According to r²SCAN+SOC, the neutral Cᵢ defect in ZrPd₂P₂ (P3̄m1) (30-atom cell, from the pure elements) has a formation energy of 2.80 eV.
According to BEEF-vdW, the neutral V(Al) defect (next to 6 Al, 3 Co and 3 Ni) in Co₂NiAl₃ (P3m1) (54-atom cell, from the pure elements) (remark: doubtful: it includes the strain energy of another functional's geometry) has a formation energy of 1.85 eV.
According to DFT (PBEsol), a neutral Al-on-Ru antisite in TiRuNiAl (F-43m) (32-atom cell, from the pure elements) has a formation energy of 1.33 eV.
At the vdW-DF2 level, a neutral Se vacancy (site 1 of 2) in MgCdSe2 (Pmc21) (32-atom cell, from the pure elements) (remark: doubtful: it includes the strain energy of another functional's geometry) shows a formation energy of 2.10 eV.
According to r²SCAN+rVV10, a neutral Ni-on-Bi antisite in NiPtBi2O8 (P2/m) (24-atom cell, from the pure elements) has a formation energy of 2.30 eV.
According to MACE-MPA-0 (machine-learned potential), the neutral W(Hf) defect in HfWC (P31m) (27-atom cell, from the pure elements) has a formation energy of 1.01 eV.
According to DFT (PBEsol), the neutral Pt(Cu) defect (next to 9 Cu and 4 Pt) in PtAgCu₃ (I4mm) (25-atom cell, from the pure elements) has a formation energy of 0.02 eV.
According to BEEF-vdW, the neutral V(P) defect (6-fold site) in monoclinic tungsten diphosphide (36-atom cell, W-rich) (remark: doubtful: it includes the strain energy of another functional's geometry) has a formation energy of 1.56 eV.
According to PET-MAD-S 1.6 (machine-learned potential), the neutral Ge(Al) defect in Ca₂Zn₄AlGe₃ (P4̄m2) (40-atom cell, from the pure elements) has a formation energy of 0.15 eV.
At the DFT (PBEsol) level, a neutral Ga vacancy (next to 6 Cu) in Hf2NiCu3Ga2 (P3m1) (32-atom cell, from the pure elements) shows a formation energy of 2.63 eV.
At the DFT (r2SCAN) level, a neutral Se vacancy (next to 1 Cu, 1 Hf and 2 In) in CuInHfSe4 (Imma) (28-atom cell, from the pure elements) shows a formation energy of 2.82 eV.
At the DFT (r2SCAN) level, the neutral Ir(Te) defect (site 2 of 2) in La₈Ir₃Te₄Se (R3̄m) (32-atom cell, from the pure elements) shows a formation energy of 3.70 eV.